| Formula | Symmetry | Case | Method | Remark | Result |
|---|---|---|---|---|---|
| hafnium zirconate | Pc | interstitial H next to Ga substituting for Hf (H_i–Ga_Hf), polar orthorhombic phase, Hf and Zr in alternate (001) planes, charge -2 | DFT (r2SCAN) | - | Bader charge of Hf (one atom 3.7 Å from the defect's centre) 2.65 e; Bader charge of Hf (one atom 4.5 Å from the defect's centre) 2.65 e; Bader charge of O (one atom 4.5 Å from the defect's centre) -1.35 e; Bader charge of O (one atom 4.7 Å from the defect's centre) -1.35 e; Bader charge of Zr (one atom 5.2 Å from the defect's centre) 2.67 e |
| α-cristobalite SiO2 (101) with silanol number αOH = 4.9 nm⁻² (single silanols) | - | Hf atom (in C6H19HfInN3O2; bonded to O and 3 N) of the adsorbed product of the step In-O-H* + Hf(NMe2)4 → In-O-Hf(NMe2)3* + HNMe2 (earlier: InMe3 binds at O-H and loses Me as CH4, then H2O replaces the grafted group's Me with OH, releasing CH4 (twice)), coverage 0.61 per nm² | r2SCAN on r2SCAN+rVV10 geometries | the product may have lower forms | Bader charge of Hf (ground state) 2.34 e; Bader charge of Hf (with the core hole, counting its charge) 2.36 e; adsorbate's gain of Bader electrons with the core hole (which overstates the charge transfer) 0.11 |
| hydroxylated monoclinic HfO2(-111), with 2.3 terminal OH and 2.3 bridging OH per nm² | - | surface Hf atom (bonded to 6 O, and to Cl of the adsorbate; 2.0 Å below the adsorbate-free surface's top heavy atom; one of 3 alike) beside the adsorbed product of the step O-H* + MoOCl4 → O-MoOCl3* + HCl, coverage 0.76 per nm² | r2SCAN on r2SCAN+rVV10 geometries | the product may have lower forms | Bader charge of Hf (ground state) 2.62 e; Bader charge of Hf (with the core hole, counting its charge) 2.75 e; range of the initial-state Hf 4f7/2 shifts over the like atoms (highest less lowest) 0.08 eV |